DFT results

optB88-vdW//r²SCAN+rVV10 gives the reaction O-H* + MoOCl4 → O-MoOCl3* + HCl on hydroxylated rutile SnO2(110), with 4.7 terminal OH and 4.7 bridging OH per nm² (1.29 nm² cell) (remark: r2SCAN+rVV10 missed its lab check on barriers; a higher saddle may lie on the way; a lower path may exist; other bonds change too; sensitive to the slab's thickness; the products lie above the transition state; the saddle covers only an earlier part of the step; the saddle covers only part of the step; the saddle may be that of another motion) a largest barrier from a minimum on the path itself of 0.18 eV.

r²SCAN+rVV10 gives the reaction Ru(cymene)(chd·H)* + H2 → Ru(chd·H)(H2)* + cymene (with the co-reactant's H-H bond parted) on AlN(0001), with NH2 on three in four of the top Al atoms and NH3 on the rest, carrying the product of N-H* + Ru(cymene)(chd) → N-Ru(cymene)(chd·H)* (1.00 nm² cell) (remark: not checked against measurements; a lower path may exist; a structure isn't fully relaxed; crowded by its periodic images; the ligand could probably leave far faster unaided; the polar slab has an unscreened field; the precursor's own reaction is doubtful; the reference surface relaxed to a lower form) a largest barrier from a minimum on the path itself of 0.12 eV.